Simulation summary

## monoclinic (P21/c) ZrO2 with Sc on 12.5% of the cation sites and compensating vacancies on 3.12% of the O sites, clamped to the polar phase's (001) plane at +2% biaxial strain, in its own lowest orientation, one quasi-random Zr28Sc4O62 cell
r2SCAN+rVV10 results
effective CN of Sc: 6.1
mean bond length around Sc: 2.122 Å
effective CN of Zr: 6.5
mean bond length around Zr: 2.133 Å
effective CN of O: 3.4
mean bond length around O: 2.134 Å